First-principles data

Q: What does harmonic transition-state theory on rev-vdW-DF2 give for the reaction Rh(hfac)(CO)2* + O* → Rh(CO)2* + CF3C(O)2CHC(CF3)O* on Rh(111) (hfac: hexafluoroacetylacetonate) (remark: this method missed its lab check on barriers; a ligand is bound by another atom than usual; the saddle is only one stage's, and another may be higher; DFT didn't follow the whole path)?
A: The 300 °C reverse rate constant per site at unit coverages, log10(k/s⁻¹) is 9.7.

Q: What does harmonic transition-state theory on r2SCAN+rVV10//rev-vdW-DF2 give for the reaction Ru(EtCp)(dmpd)* + H* → Ru(EtCp)* + Hdmpd* on Ru(10-15) (Hdmpd: 2,4-dimethyl-1,3-pentadiene, dmpd: 2,4-dimethylpentadienyl) (remark: the same calculation in rev-vdW-DF2 missed its lab check on barriers; an adsorbate's ring lies on the surface, and has nearly left its metal; the barrier may be far too high, as the path may not begin at the reactant's lowest pose; only an estimate, as no saddle converged)?
A: The 300 °C reverse rate constant per site at unit coverages, log10(k/s⁻¹) is -18.8.